Simulation summary

[r2SCAN+rVV10] GaMe3 adsorbed on bare Ru(0001), coverage 0.99 per nm², intact (remark: at best metastable, as a reacted form is lower in r2SCAN+rVV10): net Bader charge on the adsorbate = -0.11 e, work function change on adsorption = -0.90 eV